Calculated properties

y-Y2Si2O7, substitutional sulfur on the oxygen site (site 5 of 5), 1 in 28 by r2SCAN (remark: doubtful: the cell isn't fully relaxed) => ΔE_sub 3.84 eV
Cr2Ag2O7 [No. 2], substitutional lead on the silver site (5-fold site), 1 in 8 by r2SCAN (remark: doubtful) => ΔE_sub -1.75 eV
Pt4La3 [No. 148], substitutional palladium on the platinum site (site 2 of 3), 1 in 16 by HSE06 => ΔE_sub 0.38 eV
PdScSi [No. 62], substitutional germanium on the silicon site, 1 in 8 by r2SCAN => ΔE_sub 0.11 eV
Ir6MnTi5 [No. 10], substitutional vanadium on the titanium site (next to 8 Ir and 4 Ti), 1 in 10 by PBEsol (remark: not the ground state) => ΔE_sub 0.93 eV
Nb3Au [Pm-3n], Mo substituting for Au, 1 in 8 by PBEsol => ΔE_sub 0.05 eV
MoCuO4-III [No. 2], substitutional ruthenium on the molybdenum site, 1 in 4 by PBEsol (remark: not the ground state; doubtful) => ΔE_sub 4.18 eV
orthorhombic RuB2, substitutional zinc on the ruthenium site, 1 in 8 by r2SCAN-L => ΔE_sub 3.02 eV
A15 AuTi3, substitutional platinum on the titanium site, 1 in 24 by AM05 (remark: doubtful: it includes the strain energy of another functional's geometry) => ΔE_sub -1.05 eV
cubic perovskite BaMoO3 [Pm-3m], K substituting for Ba, 1 in 8 by PET-OMAD-S (machine-learned potential) => ΔE_sub 1.58 eV
ZnTe [No. 181], substitutional cobalt on the zinc site, 1 in 12 by r2SCAN => ΔE_sub 1.13 eV
TaLaSr2O6 [No. 14], substitutional calcium on the lanthanum site, 1 in 4 by HSE06 (remark: doubtful: it includes the strain energy of another functional's geometry) => ΔE_sub 3.91 eV
AuSrP [No. 194], substitutional lead on the gold site, 1 in 8 by r2SCAN => ΔE_sub 2.28 eV
Ag3NaK2C6N6 [No. 162], substitutional silicon on the carbon site, 1 in 12 by HSE06 => ΔE_sub 1.81 eV
HfZn2O4 [No. 55], substitutional tantalum on the hafnium site, 1 in 4 by mBEEF (remark: doubtful: it includes the strain energy of another functional's geometry) => ΔE_sub 3.49 eV
YPd4Al3 [R-3m], Ga substituting for Al (7-fold site), 1 in 12 by r2SCAN => ΔE_sub 0.40 eV
8H-ZnS, substitutional rhenium on the zinc site (site 2 of 4), 1 in 24 by HSE06 (remark: doubtful: it includes the strain energy of another functional's geometry) => ΔE_sub 4.77 eV
Ti4NbAl11 [P4mm], Hf substituting for Nb, 1 in 4 by PBEsol => ΔE_sub 0.13 eV
Ag3AsS4 [No. 121], substitutional selenium on the sulfur site, 1 in 32 by PBEsol => ΔE_sub 0.16 eV
delta-Ni2Al3, substitutional gallium on the nickel site, 1 in 12 by HSE06 (remark: doubtful: it includes the strain energy of another functional's geometry) => ΔE_sub 1.45 eV
Hf2Ge [No. 140], substitutional gold on the germanium site, 1 in 8 by HSE06 (remark: doubtful: it includes the strain energy of another functional's geometry) => ΔE_sub 1.84 eV
Sn3AgPd12 [No. 123], substitutional antimony on the tin site (site 1 of 2), 1 in 6 by PET-OMAD-S (machine-learned potential) => ΔE_sub 0.42 eV
zinc-blende GaAs [F-43m], Br substituting for As, 1 in 27 by BEEF-vdW (remark: doubtful: it includes the strain energy of another functional's geometry) => ΔE_sub 0.77 eV
Al2CoLaMg [No. 123], substitutional platinum on the cobalt site, 1 in 8 by r2SCAN+rVV10 => ΔE_sub -1.38 eV